Calculated properties

crystal & space group & system & functional & mean radial shift ⟨Δr⟩ of the defect's first neighbours (negative if inward) [Å] & max. displacement of host atoms [Å] \\
\hline
In6AsSb5 & P4mm & neutral Sb vacancy (site 1 of 5), 24-atom cell & DFT-PBEsol & -0.104 & 0.299 \\